DFT results

Calculations on FeRhCu2 (space group #123) with r2SCAN yield an electronic density of states near the Fermi level (within about 0.2 eV) of 0.629 states/eV per atom, a mean Fermi speed of 3.290 10⁵ m/s, a spin polarization P close to the Fermi level of -56.95 %, a Voigt–Reuss–Hill shear modulus of 63.50 GPa, a modulus of elasticity (Hill average) of 171.0 GPa and an elastic stiffness coefficient c11 of 231.1 GPa.

With HSE06, we obtain for NiPtSi2 (space group #31) an electronic density of states near the Fermi level (within about 0.2 eV) of 0.230 states/eV per atom.

With r2SCAN, we obtain for FePt4Pd (space group #123) (uud state) (remark: doubtful) an energy referenced to the calculation started from parallel spins of 124.3 meV per Fe atom.

With PBEsol+DMFT, we obtain for V2Fe3Co (space group #194) a largest long-lived d-shell local moment in the paramagnetic state of 0.480 Bohr magnetons, a largest instantaneous d-shell magnetic moment of 1.945 Bohr magnetons and an effective mass enhancement of 1.562.